Q: What does r2SCAN+rVV10 give for EuCl3 in P21/m, No. 11?
A: The rms displacement along one axis at 298 K (Eu) is 0.106 Å and the rms displacement along one axis at 298 K (Cl) is 0.117 Å.